crystal	system	functional	remark	result
Si(001)-(2×1):H surface with SB steps of the nonrebonded type, bare only at the reaction site	reaction Si2H5* + H* → SiH2* + SiH4(g) (elimination from an adsorbed fragment; the group's SiH3 leaves with the other site's H) at two neighbouring atoms of a step's edge (Si-Si2H5 and Si-H), 4.73 nm² cell	r²SCAN+rVV10	not checked against measurements; includes a rearrangement after desorption	desorption energy of the gaseous product -1.27 eV
SiO₂(0001) (α-quartz) with a surface hydroxyl density of 9.7 nm⁻² in the form of geminal silanols	etch step (*O)2Si(OH)2 + HF(g) + HF(g) → (*O)SiF(OH)2 + *OH + HF(g) (HF breaking the Si-O back bond, with a second HF as the proton's relay), 1.44 nm² cell	ωB97M-V//r²SCAN+rVV10 with a CCSD(T) cluster correction	not checked against measurements; a better way to the gas may need less	product desorption energy 0.41 eV